formula; case; functional; remark; atoms-in-molecules (AIM) charge on the Ca undergoing attack [e]; q_Bader(leaving O) [e]; q_Bader(O of the molecule) [e]; AIM charge on the hydrogen atom being transferred [e]
amorphous CaMgSi2O6; reaction Ca-O + H2O → Ca-OH + H-O of one molecule with one Ca-O bond, at one 2.27 Å bond picked as typical, with the attacked Ca bonded to 6 O, and the leaving O to 1 Si and 2 Ca at angles of 117° and 135° to the bond, in the product; r2SCAN+rVV10; "a learned potential made the glass; other bonds change too; the attacked bond doesn't fully break"; 1.63; -1.51; -1.37; 0.64